DFT results

Sn_Mo in a-MoN, mean over sites | RPBE on r2SCAN geometries (remark: not checked against measurements; a learned potential made the glass; sites were chosen for an easy hop of the host's atom) | vacancy binding energy, E_b, with a neighbouring Mo vacancy (positive if attractive): 0.72 eV
wurtzite ZnO co-doped with Na (16.7% of cation sites) and In (16.7% of cation sites), stress-free, one quasi-random Zn32Na8In8O48 cell | HSE06 on r2SCAN+rVV10 geometries (remark: this method missed its lab check) | calculated E_g (counting any defect levels): 1.50 eV
diamond cubic Si in No. 227, O_Si, net spin 0 μB at charge 0 and 1 μB at charge -1 | HSE06 + one-dimensional multiphonon theory (remark: it has rearranged away from the named sites; from an extrapolated curve; such values missed their lab check badly, and real capture can be far faster) | direct multiphonon-emission cross section for conduction-band electron capture at 300 K, q = 0: 7e-15 cm² | direct multiphonon-emission cross section for conduction-band electron capture at 150 K, q = 0: 9.8e-15 cm² | direct multiphonon-emission cross section for conduction-band electron capture at 450 K, q = 0: 5.3e-15 cm² | direct multiphonon rate coefficient for electron capture at T = 300 K into the defect with initial charge q = 0: 1.5e-07 cm³/s | thermal activation energy of σ_n near 300 K, electron capture at q = 0: -0.02 eV
β-Si3N4(0001) with 6.0 NH2 and 6.0 NH per nm², etch step (*N)2(*NH)Si(NH2) + HF(g) → (*N)(*NH)SiF(NH2) + *NH (HF breaking the Si-N back bond (to *N), with a neighbouring group of the surface as the proton's relay), 1.50 nm² cell | r2SCAN+rVV10 | new silicon–fluorine bond length in the product: 1.62 Å | length of the new N-H bond in the product (shorter of two): 1.01 Å | length of the new N-H bond in the product (longer of two): 1.01 Å
a single Co adatom on Cu(111) with Co in a quarter of its top layer | DFT (PBEsol) (remark: the added element's arrangement is assumed) | nearest-neighbor Cu distance at the saddle point of the minimum-barrier hop: 2.29 Å | h_TS of the easiest hop (zero at the clean surface's outermost atom): 1.70 Å | q_Bader(TS), lowest-barrier hop: 0.18 e | unsigned Hirshfeld spin moment of the adatom in the transition state for the easiest hop: 2.07 μ_B
Al2O3 layer on the 4H-SiC(0001) surface, Al atom (bonded to 5 O at 1.88 to 2.05 Å; 4.1 Å from the defect's centre; 2.1 Å into the amorphous Al2O3 from the interface at the Si face (0001) of 4H-SiC) at interstitial H (charge +1; 4.0 Å into the amorphous Al2O3 from the interface at the Si face (0001) of 4H-SiC) in a stack | HSE06 hybrid DFT (remark: one small model of the interface) | ground-state IAO charge of Al: 1.34 e
gas-phase addition of N2H4 to W((CH3)3CN)2(N(CH3)2)2 giving W((CH3)3CNH)((CH3)3CN)(N(CH3)2)2(NH2NH) | transition-state theory with Eckart tunneling on PW6B95-D3(BJ)//ωB97X-D3(BJ) (remark: not checked against measurements; may be far slower at low pressure) | log10(k_∞/cm³ molecule⁻¹ s⁻¹) at 100 °C: -26.9 | log10(k_∞/cm³ molecule⁻¹ s⁻¹) at 200 °C: -24.7 | log10(k_∞/cm³ molecule⁻¹ s⁻¹) at 300 °C: -23.1 | log10(k_∞/cm³ molecule⁻¹ s⁻¹) at 400 °C: -21.9
w-Al0.67Sc0.33N(0001) capacitor (Mo(110) electrodes, shorted, V = 0), 8 cation planes thick, ordered alloy with zigzag chains of the rarer cation, at -2% biaxial strain, bcc Mo strained to fit the film, abrupt single-domain model | PBEsol with a finer k-mesh on r2SCAN+rVV10 geometries (remark: the same calculation in r2SCAN+rVV10 missed its lab check; the electrode is strained by up to 6.3%; includes any change in the interface's bonding) | change in electron Schottky barrier height on polarization reversal (P away from minus toward the electrode): -0.60 eV
Si vacancy with added 2 H near the interface of SiO2 on the polar faces of 4H-SiC, 0.7 Å into the 4H-SiC from interface 1, the Si face, (0001), of 4H-SiC against SiO2 | r2SCAN meta-GGA (remark: one site in one model; the defect moves or rebonds away from this site; includes a wider rearrangement of the stack; the passivant doesn't stay bonded at the defect; its depth differs with its charge; not checked against measurements) | binding energy of 2 H relative to free atoms (positive = bound), in charge state +2 before and after: 2.94 eV
α-cristobalite SiO2(101) with 4.9 single silanols per nm², O atom (in C4H10AlO3; bonded to O and Al; accepting an H bond from O) of the adsorbed product of the step O-AlEt2* + O3 → O-AlEt(OOOEt)* (earlier: AlEt3 monomer binds at O-H and loses Et as C2H6), coverage 0.61 per nm² | r2SCAN on r2SCAN+rVV10 geometries (remark: the product may have lower forms) | initial-state Bader charge of O (no core hole): -0.80 e | atoms-in-molecules (AIM) charge on O with the core vacancy present and its charge counted: -0.46 e | increase in the adsorbate's Bader electron population with the core hole (an overestimate of the charge transfer): 0.13
pristine (001) facet of monoclinic-phase WO3, ordered monolayer of the thiol C11H25NS (R-SH → RS* + H*, R = 11-aminoundecyl, H* on a surface anion), 1.84 molecules per nm², 1 per cell | rev-vdW-DF2 (remark: protons moved, so the layer isn't quite the equation's product) | number of tail bonds in the gauche conformation: 0 per cell | mean molecule–substrate bond count: 1 per molecule | adsorbate–surface S–W bond length: 2.81 Å
bare (110) surface of NiAl, ordered monolayer of the thiol C7H8S (R-SH → RS* + ½ H2, R = benzyl) | r2SCAN+rVV10 on rev-vdW-DF2 geometries (remark: this kind of calculation missed its lab check) | preferred areal density based on per-molecule energy (3.46 versus 4.33): 4.33 molecules/nm²